TaPd2Zn (P4/mmm) / DFT (PBEsol) / E_form: -0.47 eV per atom
GaAl4PAs4 (Imm2), under 1.5 GPa pressure / DFT (LDA) / calculated bandgap energy: 1.42 eV
C3S (Ca3SiO5) (P-43m) / DFT (PBEsol) / Poisson's ratio (Hill): 0.324 / longitudinal acoustic velocity (polycrystalline average): 7.302 km s⁻¹ / shear sound speed (polycrystalline): 3.728 km s⁻¹ / θD from the mean sound velocity: 523.1 K
SrMoF6 (P312), biaxial ε∥ = +0.8%, (11-20) plane / BLYP / magnetization M: 0.25 μB per atom
Nb2TaMo (C2/m), keeping the Nb2WMo lattice / DFT (r2SCAN) / intrinsic resistivity at 300 K: 12.6 μΩ cm
3R-silver indium oxide, +2% [11-20] uniaxial strain, lateral dimensions fixed / DFT (PBEsol) / average nearest-neighbor distance ⟨dNN⟩: 2.099 angstrom / min. In–1NN distance: 2.175 angstrom / longest In–neighbour distance in the first coordination sphere: 2.192 angstrom
OsHBr6 (C2/m), at 2 GPa / B1WC / calculated bandgap energy: 1.17 eV
MnCoNiTl (F-43m), keeping the MnCoNiSn lattice / DFT (r2SCAN) / average nearest-neighbor distance ⟨dNN⟩: 2.614 angstrom / average nearest-neighbor distance at the 8-coordinate Tl site: 2.614 angstrom
LaInTe2 (R3m) / DFT (PBEsol) (remark: doubtful) / direction-averaged optical dielectric constant: 12.30 / long-wavelength index of refraction (isotropic average): 3.508
Cd2MgZn3S6 (P1) / DFT (PBEsol) / total (electronic + ionic) dielectric constant: 8.9
AgZn2AlS4 (I-42m) / SevenNet-l3i5+D3(BJ) (machine-learned potential) / bulk modulus B: 76 GPa
In3PAs2 (P63mc) / DFT (PBEsol) / E_form: -0.18 eV per atom
4H-carborundum, biaxial ε∥ = +0.5%, (10-10) plane / PET-MAD-S 1.6 (machine-learned potential) / strain energy Es: 0.746 meV atom⁻¹ / ⟨σ∥⟩ (tension positive): 2.392 GPa
Zr2GaS4 (P2/m) / MACE-MPA-0 (machine-learned potential) / G_VRH: 24.44 GPa / modulus of elasticity (Hill average): 56.33 GPa / Poisson's ratio (Hill): 0.152 / longitudinal acoustic velocity (polycrystalline average): 3.953 km s⁻¹ / shear sound speed (polycrystalline): 2.531 km s⁻¹ / θD from the mean sound velocity: 288.4 K
SrZrPt2Zn2 (P-3m1) / DFT (PBEsol) / E_form: -0.70 eV per atom
Sc3O (P6322) / DFT (PBEsol) / single-crystal elastic constant C33: 171.8 GPa / single-crystal elastic constant C44: 53.76 GPa / Poisson's ratio (Hill): 0.257 / longitudinal acoustic velocity (polycrystalline average): 6.645 km s⁻¹ / shear sound speed (polycrystalline): 3.799 km s⁻¹ / θD from the mean sound velocity: 486.1 K
CsInSe2 (I-4m2), keeping the CsInTe2 lattice / hybrid DFT (HSE06) / calculated direct band gap: 1.392 eV
B3NP2 (Imm2), +1.2% uniaxial strain along [001] / GFN1-xTB (tight binding) / atomic volume: 9.8 Å³ per atom
Al6PAs4Sb (Pmm2) / DFT (PBEsol) / CBM effective mass: 0.33 mₑ
Mg2AgAlS4 (I-42m) / DFT (r2SCAN) / CBM effective mass: 0.26 mₑ
BaPdCdGa (R3m), -2% [0001] uniaxial strain / DFT (PBEsol) / lowest optical-branch frequency at the BZ center (negative for an imaginary mode): 67.39 cm-1
NbWSiC3 (P3m1), +1.6% (10-10) biaxial strain, out-of-plane dimension fixed / PET-OMat-S (machine-learned potential) (remark: without LO-TO splitting) / highest phonon wavenumber at q = 0 (without LO–TO splitting): 674 cm-1
Ti4Cr (I4/m) / TASK / D(E) averaged from about 0.2 eV below to about 0.2 eV above EF: 1.197 states/eV per atom
CdHg2ZnTeS3 (Amm2) / B1WC / calculated direct band gap: 0.868 eV